Simulation summary

Calculations on Ti3PO2 (No. 164) with r²SCAN yield a Ti 3d projected DOS at the Fermi level (states/eV per Ti atom) of 0.86, a P 3p projected DOS at the Fermi level (states/eV per P atom) of 0.11 and an O 2p projected DOS at the Fermi level (states/eV per O atom) of 0.079.

Calculations on CoMnS4 (No. 14) with r²SCAN yield a Co 3d projected DOS at the Fermi level (states/eV per Co atom) of 0.32, a Mn 3d projected DOS at the Fermi level (states/eV per Mn atom) of 0.35 and a S 3p projected DOS at the Fermi level (states/eV per S atom) of 0.094.

Calculations on Ni9Cu2Ga (No. 123) with r²SCAN yield a Ni 3d projected DOS at the Fermi level (states/eV per Ni atom) of 0.77, a Cu 3d projected DOS at the Fermi level (states/eV per Cu atom) of 0.27, a Ga 4s projected DOS at the Fermi level (states/eV per Ga atom) of 0.11 and a Ga 4p projected DOS at the Fermi level (states/eV per Ga atom) of 0.18.

Calculations on Pd7O8 (No. 200) with r²SCAN yield a Pd 4d projected DOS at the Fermi level (states/eV per Pd atom) of 0.48 and an O 2p projected DOS at the Fermi level (states/eV per O atom) of 0.098.

Calculations on LiPu4F10 (No. 2) with r2SCAN+U yield a Pu 6d projected DOS at the Fermi level (states/eV per Pu atom) of 0.037, a Pu 5f projected DOS at the Fermi level (states/eV per Pu atom) of 2.65 and a F 2p projected DOS at the Fermi level (states/eV per F atom) of 0.022.

Calculations on CaLaInGa (F-43m) with r²SCAN yield a Ga 4p projected DOS at the Fermi level (states/eV per Ga atom) of 0.52.

Calculations on CoIn3 (P42/mnm) with r²SCAN yield a Co 3d projected DOS at the Fermi level (states/eV per Co atom) of 0.47, an In 5s projected DOS at the Fermi level (states/eV per In atom) of 0.024 and an In 5p projected DOS at the Fermi level (states/eV per In atom) of 0.12.

With r²SCAN, we obtain for SrNiCu (P-6m2) a Sr 4d projected DOS at the Fermi level (states/eV per Sr atom) of 0.29, a Ni 3d projected DOS at the Fermi level (states/eV per Ni atom) of 0.68 and a Cu 3d projected DOS at the Fermi level (states/eV per Cu atom) of 0.18.

Calculations on DyMnSi (No. 62) with r²SCAN yield a Dy 5d projected DOS at the Fermi level (states/eV per Dy atom) of 1.00, a Mn 3d projected DOS at the Fermi level (states/eV per Mn atom) of 0.77 and a Si 3p projected DOS at the Fermi level (states/eV per Si atom) of 0.15.

With r²SCAN, we obtain for TiPt3Al2 (P-3m1) a Ti 3d projected DOS at the Fermi level (states/eV per Ti atom) of 1.19, a Pt 5d projected DOS at the Fermi level (states/eV per Pt atom) of 0.32 and an Al 3p projected DOS at the Fermi level (states/eV per Al atom) of 0.26.

Calculations on Cu2HgSnTe2Se2 (No. 42) with r2SCAN+rVV10 yield a Se 4p projected DOS at the Fermi level (states/eV per Se atom) of 0.034.

With r²SCAN, we obtain for ZrAuSn2 (P4/nmm) a Zr 4d projected DOS at the Fermi level (states/eV per Zr atom) of 0.98, an Au 5d projected DOS at the Fermi level (states/eV per Au atom) of 0.11, a Sn 5s projected DOS at the Fermi level (states/eV per Sn atom) of 0.034 and a Sn 5p projected DOS at the Fermi level (states/eV per Sn atom) of 0.27.